Relaxed structures from a DFT study of the gas-phase protolysis Ti(CH3O)3I + CH3OH → Ti(CH3O)4 + HI

They can include metastable forms and fragments. Learned potentials proposed many of the starting structures.

The reactants' complex (4 C, 13 H, 1 I, 4 O and 1 Ti atoms, singlet), relaxed in ωB97X-D3(BJ):
23
pbc="F F F"
Ti -0.327 -0.196 0.405
C 1.464 2.141 0.19
H 1.758 2.702 1.094
H 2.304 2.164 -0.525
H 0.595 2.643 -0.27
O 1.159 0.81 0.532
C -2.614 1.784 -0.199
H -3.28 1.552 -1.046
H -2.323 2.847 -0.255
H -3.153 1.607 0.747
O -1.473 0.971 -0.249
C -0.767 -1.397 -2.255
H -1.451 -0.547 -2.424
H 0.058 -1.336 -2.987
H -1.319 -2.336 -2.429
O -0.256 -1.382 -0.946
I -1.774 -0.454 2.647
C 2.205 -1.99 1.101
H 2.203 -2.131 0.013
H 2.574 -2.904 1.59
H 2.837 -1.126 1.356
O 0.843 -1.751 1.476
H 0.738 -1.671 2.434

The reactants' complex (4 C, 13 H, 1 I, 4 O and 1 Ti atoms, singlet), relaxed in ωB97X-D3(BJ):
23
pbc="F F F"
Ti 0.507 0.082 -0.223
C -1.616 -0.592 -2.159
H -1.823 0.492 -2.168
H -2.51 -1.119 -1.781
H -1.426 -0.925 -3.193
O -0.502 -0.888 -1.353
C -0.683 0.623 2.424
H -0.048 0.86 3.295
H -1.566 0.062 2.777
H -1.025 1.569 1.969
O 0.043 -0.151 1.501
C -0.006 3.067 -0.808
H -0.372 3.661 0.046
H 1.052 3.316 -0.994
H -0.601 3.321 -1.7
O -0.124 1.698 -0.527
I 3.015 0.909 -0.684
C 1.011 -2.918 0.701
H 0.018 -3.052 0.254
H 1.605 -3.834 0.558
H 0.902 -2.686 1.77
O 1.62 -1.826 0.002
H 2.53 -1.671 0.292
